Simulation summary

Calculations on BaAg₂Ge₂ (100) [No. 139] (9.1 Å film) with PBEsol+D3(BJ) yield a mean density of states in a window of roughly ±0.2 eV centred on E_F of 0.421 states/eV per atom.
Calculations on RuPtNi₂ (100) [No. 119] (7.3 Å film) with HSE06 yield a mean density of states in a window of roughly ±0.2 eV centred on E_F of 0.861 states/eV per atom.
Calculations on ordered Ta₀.₆₂₅Nb₀.₃₇₅ (110) [No. 123] (11.6 Å film) with HSE06 yield a mean density of states in a window of roughly ±0.2 eV centred on E_F of 1.089 states/eV per atom.
With HSE06, we obtain for La₂Au₄Ag₃ (001) [No. 69] (14.5 Å film) (remark: doubtful) a mean density of states in a window of roughly ±0.2 eV centred on E_F of 0.385 states/eV per atom.